First-principles data

(100) AgZnVO4 surface in I-4, d_slab = 10.1 Å by HSE -> ionization energy 7.95 eV
InSb3STe5 in Cm, 2D form, 2 monolayers by HISS (remark: doubtful) -> ionization energy 5.51 eV
delafossite ScAgO2 in R-3m, (11-20) surface, 6.4 Å film by HSE -> ionization energy 5.68 eV
(010) TlGaO2 surface in Ima2, d_slab = 4.0 Å by HSE -> ionization energy 5.97 eV
MgSnPAs in Cc, (010) surface, 12.7 Å film by GGA-PBEsol -> ionization energy 5.37 eV
(110) CaBiO2I surface in Cmcm, d_slab = 20.9 Å by LDA -> ionization energy 5.67 eV
Fr2SnI4, (100)-oriented slab, ca. 9 Å thick, in the ordered crystal's own setting, outermost I sites occupied by Br by TASK -> ionization energy 4.59 eV
(11-20) wurtzite cadmium(II) oxide surface, d_slab = 14.5 Å by MS-PBEl -> ionization energy 5.50 eV
(100) Ni2Ge3O8 surface in C2/m, d_slab = 14.1 Å by r2SCAN+rVV10 -> ionization energy 5.59 eV
SrAl2Te4, (100) film, about 12 Å thick (on the ordered crystal's own axes), with S for the outermost Te by GGA-PBEsol -> ionization energy 5.37 eV
copper sulphate (CuSO4) in P2_1/m, 2D form, 3 monolayers by rVV10 (remark: not the ground state) -> ionization energy 7.36 eV
strontium disulfide (SrS2) in C2/c, (010) surface plane, d_slab = 4.5 Å by optB88-vdW -> ionization energy 4.96 eV
InAlSe3, 2D form by r2SCAN+rVV10 (remark: doubtful) -> ionization energy 6.53 eV
Li2PdBr6 in P-31m, 2D form, 2 monolayers by LDA -> ionization energy 7.11 eV
(110) Li4UO5 surface in I4/m, d_slab = 4.7 Å by PBEsol+SOC -> ionization energy 4.95 eV
Ba2CaF6 in Immm, (010) surface, 11.9 Å film by r²SCAN -> ionization energy 6.84 eV